N occupying the oxygen site in underdense a-InGaZnO4 (ρ = 5.53 g cm⁻³), at an O site originally bonded to Ga at 1.88 Å, Zn at 1.99 Å, Ga at 2.02 Å, In at 2.31 Å, Fermi level at the conduction band minimum, against ½N2 and ½O2 | HSE06 (relaxed in HSE06) (remark: a learned potential made the glass; not checked against measurements, and a related check on crystals missed; one site in one model) | defect formation energy E^f[X^q] for q = +1: 5.10 eV | defect formation energy E^f[X^q] for q = 0: 4.86 eV | defect formation energy E^f[X^q] for q = -1: 3.46 eV
hafnium nitride (HfN) (#225), neutral Hf-site vacancy | PBEsol on r2SCAN geometries (remark: not checked against measurements) | formation energy relative to bulk Hf: 2.24 eV
H adatom on Mo(110) already carrying 15.2 O atoms/nm², 1.12 nm² cell | optB88-vdW//rev-vdW-DF2 (remark: the same calculation in rev-vdW-DF2 missed its lab check on clean surfaces; the surface itself rearranges) | formation energy relative to H2(g): 0.20 eV | shift in adsorption energy vs. the clean surface (positive if weaker): 0.87 eV
Ir(cyclo[CCHCHCHCH])* on Ir(211) | RPBE//rev-vdW-DF2 (remark: the same calculation in rev-vdW-DF2 missed its lab check) | formation energy referenced to solid Ir and gas-phase CH4 and H2: 5.99 eV
CH on the mixed aluminum/cobalt-terminated CoAl (110) surface | RPBE//rev-vdW-DF2 (remark: the same calculation in rev-vdW-DF2 missed its lab check) | E_f (vs. CH4(g), H2(g)): 1.24 eV
c-C(CH2CH3)(O)CCCHCH/Ru(10-15) | rev-vdW-DF2 (remark: this method missed its lab check) | E_form (ref. CH4(g), H2O(g), H2(g)): 5.87 eV
CHC adsorbed on Rh(111) precovered with 7.9 O per nm², 1.01 nm² cell | optB88-vdW//rev-vdW-DF2 (remark: the same calculation in rev-vdW-DF2 missed its lab check on clean surfaces; the layer rearranges into a higher form than its reference, and a lower one may exist; the search may have missed a lower arrangement of the layer) | E_f (vs. CH4(g), H2(g)): 3.90 eV | shift in adsorption energy vs. the clean surface (positive if weaker): 1.33 eV
C2 adsorbed on Si-terminated C54-TiSi2(111) | r2SCAN+rVV10//rev-vdW-DF2 (remark: the same calculation in rev-vdW-DF2 missed its lab check) | E_f (vs. CH4(g), H2(g)): 4.09 eV